Calculated properties

Ca4ZnO5 (I4), under biaxial strain of +0.5% in the (001) plane / rigid-ion Morse (force field) / energy difference ΔE with respect to the unstrained lattice 0.576 meV atom⁻¹ / avg. in-plane stress (+ = tension) 1.426 GPa
Mn2Ge (P6_3/mmc), under uniaxial strain of -2% in the [0001] direction / mBEEF (remark: doubtful) / energy difference ΔE with respect to the unstrained lattice 5.619 meV atom⁻¹ / uniaxial normal stress (compression negative) -1.938 GPa
LaAuCuGa2 (P4/nmm), under biaxial strain of +1% in the (001) plane / PBEsol (remark: doubtful) / energy difference ΔE with respect to the unstrained lattice 1.626 meV atom⁻¹
barium zinc oxide (BaZnO2) (P3_121), under biaxial strain of -2.4% in the (10-10) plane / PET-MAD-S 1.6 (machine-learned potential) / energy difference ΔE with respect to the unstrained lattice 7.655 meV atom⁻¹ / avg. in-plane stress (+ = tension) -3.071 GPa
Mg2HfBiO6 (R3), under biaxial strain of -1.2% in the (0001) plane / PET-MAD-S 1.6 (machine-learned potential) / energy difference ΔE with respect to the unstrained lattice 3.513 meV atom⁻¹ / avg. in-plane stress (+ = tension) -3.853 GPa
α-lead(IV) oxide (Pbcn), under uniaxial strain of -0.8% in the [001] direction / PBEsol / energy difference ΔE with respect to the unstrained lattice 0.398 meV atom⁻¹ / uniaxial normal stress (compression negative) -0.978 GPa
Li2Ti7Nb6O30 (P3), under uniaxial strain of -3% in the [1-100] direction / r²SCAN / energy difference ΔE with respect to the unstrained lattice 5.274 meV atom⁻¹ / uniaxial normal stress (compression negative) -4.870 GPa
silver tetrathiophosphate (Ag3PS4) (I-42m), under biaxial strain of -2% in the (001) plane / PET-MAD-S 1.6 (machine-learned potential) / energy difference ΔE with respect to the unstrained lattice 2.614 meV atom⁻¹ / avg. in-plane stress (+ = tension) -0.983 GPa
Zr3Co3Zn2Hg (Amm2), under biaxial strain of -1.5% in the (001) plane / SevenNet-l3i5 (machine-learned potential) / energy difference ΔE with respect to the unstrained lattice 2.244 meV atom⁻¹ / avg. in-plane stress (+ = tension) -1.576 GPa
SnGeSSe3 (P2_1/m), under biaxial strain of +4.5% in the (100) plane / MACE-MPA-0+D3(BJ) (machine-learned potential) / energy difference ΔE with respect to the unstrained lattice 31.54 meV atom⁻¹ / avg. in-plane stress (+ = tension) 4.324 GPa
B2 PdAl (Pm-3m), under uniaxial strain of -1% in the [111] direction / EAM (force field) / energy difference ΔE with respect to the unstrained lattice 0.560 meV atom⁻¹ / uniaxial normal stress (compression negative) -1.124 GPa
K2NaGeOF5 (I4mm), (110) biaxial strain, ε∥ = +2.25%, ε⊥ = 0 / MACE-MPA-0+D3(BJ) (machine-learned potential) / energy difference ΔE with respect to the unstrained lattice 4.107 meV atom⁻¹ / avg. in-plane stress (+ = tension) 1.891 GPa
Ge6Se5Te (C2/m), under uniaxial strain of -0.5% in the [010] direction / MACE-MPA-0 (machine-learned potential) / energy difference ΔE with respect to the unstrained lattice 0.097 meV atom⁻¹ / uniaxial normal stress (compression negative) -0.258 GPa
Sn3Pb3C4Ge2 (Pmm2), under uniaxial strain of -2% in the [100] direction / PET-MAD-S 1.6 (machine-learned potential) / energy difference ΔE with respect to the unstrained lattice 2.668 meV atom⁻¹ / uniaxial normal stress (compression negative) -1.988 GPa
InAlTe2 (Cm), +3% uniaxial strain along [100], other dimensions held / SevenNet-l3i5 (machine-learned potential) / energy difference ΔE with respect to the unstrained lattice 3.553 meV atom⁻¹ / uniaxial normal stress (compression negative) 1.084 GPa
PbTi3O7 (P2_1/m), under uniaxial strain of -1.5% in the [010] direction / PBEsol / energy difference ΔE with respect to the unstrained lattice 1.905 meV atom⁻¹ / uniaxial normal stress (compression negative) -3.276 GPa
Sr4NbSb3O14 (Cm), +2% biaxial strain in the (001) plane / PBEsol / energy difference ΔE with respect to the unstrained lattice 8.674 meV atom⁻¹ / avg. in-plane stress (+ = tension) 5.069 GPa
Ba2SnIn (Cm), under uniaxial strain of -1.5% in the [100] direction / PET-MAD-S 1.6 (machine-learned potential) / energy difference ΔE with respect to the unstrained lattice 0.989 meV atom⁻¹ / uniaxial normal stress (compression negative) -0.473 GPa
LaCe2Fe3Ge9 (Fmm2), under biaxial strain of +1% in the (001) plane / PET-OMat-S (machine-learned potential) / energy difference ΔE with respect to the unstrained lattice 2.145 meV atom⁻¹ / avg. in-plane stress (+ = tension) 1.783 GPa
BiSbO2Se (Cmmm), (001) biaxial strain, ε∥ = -2.25%, ε⊥ = 0 / MS1 / energy difference ΔE with respect to the unstrained lattice 12.84 meV atom⁻¹ / avg. in-plane stress (+ = tension) -5.078 GPa
HfSnSe4 (P-3m1), under biaxial strain of +1% in the (0001) plane / LDA / energy difference ΔE with respect to the unstrained lattice 1.996 meV atom⁻¹ / avg. in-plane stress (+ = tension) 1.382 GPa
C7H6FN3O4S2 (P1), under biaxial strain of +1.2% in the (001) plane / r2SCAN+D3(BJ) / energy difference ΔE with respect to the unstrained lattice 0.154 meV atom⁻¹ / avg. in-plane stress (+ = tension) 0.309 GPa
stannite-type copper zinc tin sulfide, under uniaxial strain of +1.5% in the [110] direction / LDA / energy difference ΔE with respect to the unstrained lattice 1.203 meV atom⁻¹ / uniaxial normal stress (compression negative) 1.338 GPa
Sn3SiS4Se4 (P2/m), +0.75% biaxial strain in the (100) plane / PET-OMAD-S+D3(BJ) (machine-learned potential) (remark: doubtful: it relaxed to a cell whose proportions differ from the given one's by over 8%) / energy difference ΔE with respect to the unstrained lattice 0.998 meV atom⁻¹ / avg. in-plane stress (+ = tension) 1.003 GPa
D03 triiron silicide, under uniaxial strain of -1.5% in the [111] direction / PBEsol (remark: doubtful) / energy difference ΔE with respect to the unstrained lattice 3.254 meV atom⁻¹
B19 NbPt, strained +2.4% in shear between [010] and [001] / PET-OMAD-S (machine-learned potential) / energy difference ΔE with respect to the unstrained lattice 1.906 meV atom⁻¹ / shearing stress 1.661 GPa
Ba2BiSbO6 (R-3), +1% biaxial strain in the (0001) plane / vdW-DF2 / energy difference ΔE with respect to the unstrained lattice 1.904 meV atom⁻¹ / avg. in-plane stress (+ = tension) 1.938 GPa
Si2C3 (Imma), (010) biaxial strain, ε∥ = +2.4%, ε⊥ = 0 / HSE06+D3(BJ) / energy difference ΔE with respect to the unstrained lattice 25.75 meV atom⁻¹ / avg. in-plane stress (+ = tension) 15.49 GPa
Ca2WSeO8 (P2/c), under uniaxial strain of +2.25% in the [100] direction / PET-OMAD-S+D3(BJ) (machine-learned potential) / energy difference ΔE with respect to the unstrained lattice 1.643 meV atom⁻¹ / uniaxial normal stress (compression negative) 1.902 GPa
GeI3 (R-3), +3% biaxial strain in the (10-10) plane / PBEsol+D3 / energy difference ΔE with respect to the unstrained lattice 5.372 meV atom⁻¹ / avg. in-plane stress (+ = tension) 0.681 GPa
Zn2OCl2 (Fddd), under uniaxial strain of +1.5% in the [001] direction / MACE-MPA-0+D3(BJ) (machine-learned potential) / energy difference ΔE with respect to the unstrained lattice 1.044 meV atom⁻¹ / uniaxial normal stress (compression negative) 1.338 GPa
lithium niobite (LiNbO2) (P6_3/mmc), under uniaxial strain of -3% in the [1-100] direction / PET-OMAD-S (machine-learned potential) / energy difference ΔE with respect to the unstrained lattice 9.928 meV atom⁻¹ / uniaxial normal stress (compression negative) -11.22 GPa